[r2SCAN+U] (110) ZnFeF4 surface (Cmmm, orthorhombic), F termination above Zn and, on the other side, F termination above Fe: average surface energy of the two slab faces = 0.69 J/m2, directionally averaged mean tensile surface stress f = 1.0 N/m
[DFT-r2SCAN] FeSi64 (P-43m), (100) surface, ending in 7 Si (out of 8 Si) over FeSi8, from the bulk band edges: ionisation energy = 4.81 eV
[PBE0] baddeleyite-type HfO2, Ca incorporated on the Hf sublattice neighboring F incorporated on the O sublattice: Eb for Ca_Hf^-2 + F_O^+1 → (Ca_Hf-F_O)^-1 (energy released on pairing) = 1.02 eV
[DFT-r2SCAN] (100) L21 Co2VGa surface, half a plane of Co termination above VGa: average surface stress (fxx + fyy)/2 (positive in tension) = 2.5 N/m
[DFT-r2SCAN] (011) YNiC2 surface (Amm2, orthorhombic), Y termination above C and, on the other side, Ni termination above C: average surface energy of the two slab faces = 2.07 J/m2, directionally averaged mean tensile surface stress f = 1.2 N/m
[DFT-r2SCAN] TaCo2B (P21/c), (001) surface, ending in Ta over B: outward relaxation of surface Ta atoms relative to the slab center = -0.23 Å
[DFT-r2SCAN] ErIrGa (Pnma), (100) surface, ending in Er over Ga: workfunction = 2.86 eV
[r2SCAN+rVV10 with HSE06 band edges] ordered Mg0.5Hg0.5Se (P-4m2, tetragonal), Li incorporated on the Mg sublattice, growth conditions giving the lowest defect formation energy: formation energy at the VBM for charge state +1 = 0.64 eV, formation energy at the VBM for charge state -1 = 1.15 eV